At the DD-PBE0 level, O at an interstitial site in amorphous InGaZnO4 formed by cooling at 270 K/ps (peroxide site, bond lengths at q = 0: O(1)–Ga 1.95 Å, O(1)–Zn 2.02 Å, O(2)–Zn 1.95 Å, O(2)–In 2.15 Å) (remark: a learned potential made the glass; not checked against measurements, and a related check on crystals missed; a single hole may be bound too weakly; one site in one model) shows a transition level below conduction band (0/-1) of 1.02 eV, a transition level below conduction band (-1/-2) of 1.78 eV, a transition level above valence band (0/-1) of 2.48 eV and a transition level above valence band (-1/-2) of 1.72 eV.